First-principles data

Crystal & Symmetry & Case & Method & Share of the equilibrium shape on {0001} [%] \\
\hline
NaLa & P-3m1 & face: (0 0 1) & r2SCAN & 51 \\
Gd$_2$CH$_2$ & P$\bar{3}$m1, no. 164 & - & r2SCAN & 35 \\